Within RPBE, diffusion of the Si vacancy along the coincidence interface of Si-terminated CoSi2(111) with bcc Ta(110) (5:8 surface cells in registry, relative rotation 24.7°, tantalum strained by 0.5% and -1.5%) (remark: the same calculation in r2SCAN missed its lab check; an idealized interface) is found to have a migration barrier in the easiest direction minus the bulk's, plus the segregation energy of -0.97 eV.

diffusion of the pair of substitutional Ge and a vacancy on Si sites along the (114)[1-10] symmetric tilt grain boundary in C11b WSi2 was studied in DFT-r2SCAN (remark: not checked against measurements; may be too low, as the bulk's cell is small), where its migration barrier in the easiest direction minus the bulk's, plus the segregation energy equals -1.45 eV.